{"compound": "MgZn4CuO6", "space_group": "P3m1", "method": "PBE", "magnetic moment [μ_B/atom]": 0.0}
{"compound": "CrMoC2", "space_group": "R-3m", "system": "(0001)-plane biaxial strain: +1%", "method": "LDA", "magnetic moment [μ_B/atom]": 0.4}
{"compound": "Li5In4", "space_group": "P-3m1", "system": "uniaxial strain ∥ [11-20]: +2.4%", "method": "PBEsol", "near-Fermi-level density of states (DOS, window half-width ≈ 0.2 eV) [states/eV per atom]": 0.170, "elastic strain energy [meV/atom]": 1.888, "uniaxial stress (tension positive) [GPa]": 1.510}
{"compound": "Li2MgSi2O6", "space_group": "R-3", "method": "PBE", "volume [Å^3/atom]": 11}
{"compound": "GeSb2Se4", "system": "2D sheet", "method": "HSEsol", "remark": "doubtful", "E_vac − E_CBM [eV]": 5.6}
{"compound": "Hf3NiSi4", "space_group": "Pm", "method": "MACE-MPA-0 (machine-learned potential)", "Hill shear modulus [GPa]": 57.61, "VRH-averaged elastic modulus E [GPa]": 152.6}
{"compound": "iron diantimonide (FeSb2)", "space_group": "Fmmm", "method": "PBE", "remark": "not the ground state", "E_form [eV per atom]": 0.2, "expt.": "FeSb2 (Pnnm): formation enthalpy -15.1 kJ/mol (298 K)"}
{"compound": "AgVO2F2", "space_group": "P21/m", "method": "PBE+U", "volume [Å^3/atom]": 14}
{"compound": "SnGeO4", "system": "2D sheet, ε = +1.6% along the shortest lattice translation, zero transverse strain", "method": "PET-MAD-S 1.6 (machine-learned potential)", "remark": "without LO-TO splitting", "maximum zone-center phonon frequency (no LO-TO splitting) [cm⁻¹]": 623}
{"compound": "GeSe", "system": "sheet", "method": "PBE", "ionization potential (IP) [eV]": 4.5}
{"compound": "WNbO4", "space_group": "Cmmm", "system": "at a pressure of 10 GPa", "method": "r2SCAN", "near-Fermi-level density of states (DOS, window half-width ≈ 0.2 eV) [states/eV per atom]": 0.450}
{"compound": "Al5GaP6", "space_group": "P31m", "method": "PBEsol", "volume [Å^3/atom]": 20}
{"compound": "K4CdP2", "space_group": "R-3m", "system": "at the lattice parameters of K4ZnP2", "method": "PBEsol", "lowest zone-center optical phonon frequency (negative if imaginary) [cm⁻¹]": 45.59}
{"compound": "ZnS", "space_group": "P63/mmc", "method": "PBE", "remark": "doubtful: it includes the strain energy of another functional's geometry", "total energy with respect to the P63mc structure (form 1) [meV/atom]": 337.4}
{"compound": "NbTaMo2", "space_group": "Fm-3m", "method": "PET-OMat-S (machine-learned potential)", "bulk elastic modulus [GPa]": 217}
{"compound": "IrPtNi2Si4", "space_group": "Pm", "system": "uniaxial strain ∥ [001]: -1%", "method": "MACE-MPA-0 (machine-learned potential)", "volume [Å^3/atom]": 14}
{"compound": "Na2MgSe2", "space_group": "Ibam", "system": "uniaxial strain ∥ [001]: -2.4%", "method": "LDA", "volume [Å^3/atom]": 24}
{"compound": "La2RhIn8", "space_group": "P4/mmm", "method": "AM05", "remark": "doubtful: it includes the strain energy of another functional's geometry", "E_form [eV per atom]": -0.5}
{"compound": "Fe5ZnO8", "space_group": "F-43m", "system": "[110] axis strained by +2.4%, remaining dimensions unchanged", "method": "PBE", "max. atomic spin moment ms [Bohr magnetons]": 3.835, "elastic strain energy [meV/atom]": 4.399, "uniaxial stress (tension positive) [GPa]": 5.724}
{"compound": "Cd2ZnS2Se", "space_group": "P3m1", "system": "[11-20] axis strained by +3.6%, remaining dimensions unchanged", "method": "PBE", "elastic strain energy [meV/atom]": 7.587, "uniaxial stress (tension positive) [GPa]": 2.876}
{"compound": "GaN", "system": "sheet", "method": "PBE0@PBE", "calculated min. direct gap [eV]": 4.452}
{"compound": "Cu2HgSnSe4", "space_group": "I-4", "system": "(001)-plane biaxial strain: +2%", "method": "PBEsol+D3(BJ)", "elastic strain energy [meV/atom]": 2.801, "average of the two in-plane principal stresses (tension taken as positive) [GPa]": 0.929}
{"compound": "GaAl2PAs2", "space_group": "P3m1", "system": "uniaxial strain ∥ [0001]: +1.5%", "method": "GFN1-xTB (tight binding)", "volume [Å^3/atom]": 22}
{"compound": "SnS2", "space_group": "I-42d", "method": "LAK", "remark": "doubtful: it includes the strain energy of another functional's geometry", "ΔE (vs. Fd-3m phase) [meV/atom]": 27.38}